First-principles data

DFT (r2SCAN) gives Hf2InC (space group R-3m) a ρ(300 K) of 12 μΩ-cm. Experiment gives Hf2InC (P63/mmc) a resistivity of 19 μΩ cm (300 K).
PET-OMAD-S (machine-learned potential) predicts that Hf2GaZn3 (space group R-3m) (remark: without LO-TO splitting) has a highest-frequency Γ mode without LO–TO splitting of 292 cm⁻¹.
PET-OMat-S (machine-learned potential) gives In2Al2SbAs3 (space group Cm) a formation energy per atom of -0.3 eV/atom.
PET-OMat-S (machine-learned potential) predicts that CoPdSn2 (space group P-3m1) has a softest optical mode frequency at q = 0 (negative if unstable) of 135.3 cm⁻¹.